DFT results

HSE06 run on Ba3Cl4F4Pb in P4mm finished: theoretical VBM–CBM gap = 5.5 eV
HSE06 run on rhombohedral germanium monoselenide in R3m finished: theoretical VBM–CBM gap = 0.7 eV; vs expt.: GeSe (orthorhombic): band gap 1.2 eV (approximate value)
HSE06 run on Ag3F3MoO3 in R3 finished: theoretical VBM–CBM gap = 3.3 eV
HSE06 run on SbSe3Te in P21/m finished: theoretical VBM–CBM gap = 0.0 eV